Simulation summary

a (001)-oriented NbRhPt$_{3}$ surface [Cmcm] (7.7 Å thick layer) was studied in r²SCAN+SOC, where its DOS within ~0.2 eV of E$_{F}$ equals 0.801 states/eV per atom.
A neutral Vac$_{Se}$ center in W$_{3}$MoS$_{6}$Se$_{2}$ [P-6m2] (simulation box of 36 atoms) was studied in B1WC, where its theoretical widest gap in the density of states around E$_{F}$ equals 1.113 eV and its theoretical electronic gap between occupied and empty levels equals 1.113 eV.
a (11-20)-oriented LuTeH surface [P-6m2] (5.8 Å thick layer) was studied in HSE06, where its distance between the top and bottom atomic planes of the slab equals 4.541 Å and its shortest interatomic distance d$_{min}$ equals 2.052 Å.
A neutral Se$_{S}$ center (site 3 of 5) in CdZn$_{5}$S$_{5}$Se [Cm] (simulation box of 36 atoms) was studied in r2SCAN, where its average outward displacement of the defect's nearest neighbors equals 0.085 Å and its largest host-atom relaxation distance equals 0.086 Å.